Task: estimate the r²SCAN result for Mg4AgGa5 (space group P4/mmm, no. 123).
Answer: energy of formation -0.1 eV per atom